DFT results

At the r2SCAN on r2SCAN+rVV10 geometries level, a surface Rh atom (bonded to 9 Rh, and to C of the adsorbate; 0.1 Å above the adsorbate-free surface's top heavy atom) beside reacted GaEt3 (split into C2H5Ga (on Rh) and 2 × C2H5 (on Rh)) on bare Rh(111) (coverage 1.01 per nm²) (remark: other products may be lower) shows a Bader charge of Rh (ground state) of 0.06 e and a Bader charge of Rh (with the core hole, counting its charge) of -0.07 e.